Simulation summary

| Crystal | Case | Method | Remark | Result |
|---|---|---|---|---|
| clean Ru(0001) | C atom (bonded to 3 H, and to 3 Ru of the surface) of intact adsorbed CH3, θ = 0.99 nm⁻² | r2SCAN ΔSCF on r2SCAN+rVV10 geometries | not checked against measurements | ΔEB(C 1s) relative to C bound to 4 H in CH4(g), with the adsorbate-free work function φ added to the Fermi-referenced EB -1.70 eV; initial-state C 1s CLS vs C bonded to 4 H in CH4(g), after adding Φ of the adsorbate-free surface 2.46 eV; screening contribution to the C 1s binding energy shift with respect to C bound to 4 H in gaseous CH4, with the work function of the adsorbate-free surface added -4.16 eV |
| amorphous InGaZnO4 with a low mass density of 5.53 g cm⁻³ | O atom (bonded to 2 Ga and 1 Zn; to 1 In, 2 Ga and 1 Zn without the defect; 2.53 Å from the defect) at interstitial H (charge -1; as a hydroxyl; nearest metals Zn at 2.4 Å, Ga at 2.5 Å, In at 2.5 Å, In at 2.8 Å and Ga at 3.2 Å) | DFT-r2SCAN | such values missed their lab check; a learned potential made the glass; metals trap two of the electrons, and in HSE06 such forms are almost never as stable as charge +1; includes a lasting rearrangement of the glass | oxygen-17 quadrupolar coupling C_Q 5.20 MHz; quadrupolar asymmetry 0.62 |
| AlN(0001) with NH2 (θ = 3/4) and NH3 (θ = 1/4) coadsorbed on separate top-layer Al atoms | B atom (bonded to 3 Cl, and to N of the surface) of intact adsorbed BCl3, θ = 1.00 nm⁻² | PBEsol ΔSCF on r2SCAN+rVV10 geometries | its lab check passed, but had no case like this; the slab has an unscreened polarization field; the slab's own field lowers the top's lines by roughly 0.55 eV against the substrate's | B 1s core-electron binding energy (CEBE) from the adsorbate-free substrate's vacuum level on a scale anchored to one measured line 196.61 eV |
| Si(100)-(2×1) with the dangling bond of every dimer atom saturated by one H | C atom (in C5H13O2Si; bonded to 2 H and 2 C) of the adsorbed product of the step Si-H* + Si(nPr)(OMe)3 → Si-Si(nPr)(OMe)2* + MeOH, θ = 0.85 nm⁻² | HSE06 ΔSCF on r2SCAN+rVV10 geometries | its lab check passed, but had no case like this; the product may have lower forms | C 1s core-electron binding energy (CEBE) from the adsorbate-free substrate's vacuum level on a scale anchored to one measured line 289.55 eV |
| TiN(100) (clean surface) | C atom (bonded to N and 2 C; 4.2 Å above the adsorbate-free surface's top heavy atom) of intact adsorbed benzotriazole, θ = 0.86 nm⁻² | r2SCAN on r2SCAN+rVV10 geometries | the hole is probably overscreened in this small cell; a charge-transfer final state, so the main line may lie higher | Bader atomic charge q(C) in the core-hole final state, hole charge counted -0.82 e; adsorbate Bader electron gain in the core-hole state (overstates charge transfer) 0.92 |
| wurtzite Al0.75Sc0.25N doped with Zr (6.25% of cation sites), charge-compensated by cation vacancies (2.08% of cation sites) | relaxed lattice parameters and positions (zero stress), one Al32Sc12Zr3N48 SQS, no configurational averaging | r2SCAN+rVV10 | this method missed its lab check | electronic dielectric constant in the basal plane 5.04; ε∞ parallel to c 5.32 |
| AlNb4C3 MAX phase | r2SCAN lattice parameters and atomic positions | DFT-HSE06 | - | areal ballistic conductance for transport normal to the (0001) plane 0.228 ×10¹⁵ S/m²; areal ballistic conductance for transport normal to the (10-10) plane 0.363 ×10¹⁵ S/m²; areal ballistic conductance for transport normal to the (11-20) plane 0.369 ×10¹⁵ S/m²; areal ballistic conductance for transport normal to the (10-11) plane 0.363 ×10¹⁵ S/m² |
| B-for-Hf substitution at the (010)-plane 180° ferroelectric domain wall in o-phase (Pca2_1) Hf0.5Zr0.5O2 | Pbca-type DW (tetragonal-mode reversal, no polar-layer shift), alternating (001) cation planes, charge state -1, defect site (0, 0, 0) of the nonpolar parent, 53 Å² of DW per defect, DW migration with O crossing the cation plane | HSE06 on r2SCAN+rVV10 geometries | not checked against measurements; an upper bound; uncorrected for its images' field, which can attract the wall | Ea for the wall step through the defect, easier direction 2.053 eV; harder-direction activation barrier for a domain-wall step across the defect 2.060 eV; overall activation energy for the domain wall to cross the defect, easier direction 2.081 eV; largest overall uphill energy for the domain wall to get past the defect, harder of the two directions 2.081 eV |